Calculated properties

crystal, symmetry, system, method, remark, result
monoclinic HfO2, P21/c, "C on O's site next to interstitial H, charge +1, on the O site with 3 Hf at 2.04 to 2.14 Å, atom: Hf with 6 O at 2.07 to 2.21 Å and 1 C at 2.18 Å, 2.2 Å from the defect", HSE06 ΔSCF on r2SCAN geometries, "such values missed their lab check, which had only other elements; the frozen core may make Hf's shifts 10 to 20% too large", "EB(Hf 4f) − EB(Hf 4f, perfect crystal) -0.39 eV"
monoclinic HfO2(001) on amorphous SiO2, -, Hf atom (bonded to 5 O at 2.02 to 2.44 Å and 1 Hf at 3.73 Å; 2.1 Å from the defect's centre; 1.5 Å into the monoclinic HfO2 from the interface) at an O vacancy (charge -2; 1.8 Å into the monoclinic HfO2 from the interface) in a stack, HSE06 ΔSCF, atoms' shifts narrowly missed their lab check; one small model of the interface; the frozen core made Hf's shifts 21% too large in test molecules, Hf 4f core-level shift (CLS) referenced to the mean binding energy within the m-HfO2 in the absence of the defect -1.73 eV
HfO2 on Al2O3 (both amorphous), -, Hf atom (bonded to 7 O at 2.02 to 2.60 Å; 4.9 Å into the amorphous HfO2 from the interface) in a stack, r2SCAN ΔSCF on HSE06 geometries, atoms' shifts narrowly missed their lab check; one small model of the interface; the frozen core made Hf's shifts 21% too large in test molecules, ΔBE(Hf 4f) vs. the amorphous HfO2 interior mean -0.20 eV